Simulation summary

HSE06 predicts that LaYAuPd (F-43m, no. 216) has a DOS within ~0.2 eV of EF of 0.617 states/eV per atom and an average Fermi velocity of 5.645 10⁵ m/s.
SevenNet-0 (machine-learned potential) gives Ta2Ni4Al5Ge (I4/mmm, no. 139) a θD from the mean sound velocity of 275.2 K.
PBEsol gives Mg2CoCu3 (R-3m, no. 166) a DOS within ~0.4 eV of EF of 0.871 states/eV per atom, an arithmetic mean of the Voigt and Reuss shear moduli of 51.66 GPa, a Hill Young's modulus EH of 134.9 GPa, a single-crystal elastic constant C11 of 194.5 GPa, a single-crystal elastic constant C12 of 79.06 GPa and a single-crystal elastic constant C13 of 74.60 GPa.
HSE06+D3 gives TeSe2 (C2, no. 5) (+1.6% [010] uniaxial strain) a d_max from Se to its first coordination shell of 2.558 angstrom.
PET-OMat-S (machine-learned potential) gives Ti2Ag2NiCuZn2 (P-4m2, no. 115) an atomic volume of 14.9 Å3/atom.
LDA gives TaW3Se7Te (P3m1) a calculated VBM–CBM gap of 0.00 eV.
HSE06 gives CsSrBiBr6 (P312, no. 149) (under biaxial strain of -1.6% in the (11-20) plane) a calculated Eg (direct) of 4.476 eV.
LDA predicts that Ag2ZnSiS3Se (Cm) has a CBM effective mass of 0.16 m_e.
r2SCAN gives RbLiZnS2 (C2/c) (+4.5% biaxial strain in the (100) plane) a lowest zone-center optical phonon frequency (negative if imaginary) of 39.53 cm⁻¹, an average electronic part of the relative permittivity of 4.001 and a polarization-averaged long-wavelength refractive index of 2.000.
PBEsol gives CdTaN2 (P4/mmm) (remark: without LO-TO splitting) a highest phonon wavenumber at q = 0 (without LO–TO splitting) of 536 cm⁻¹.
HSE06 gives Ra2YMoO6 (Fm-3m) a ΔHf of -2.75 eV per atom.
r2SCAN predicts that barium tritelluride (BaTe3) (P-42_1m, no. 113) has a ΔHf of -1.07 eV per atom.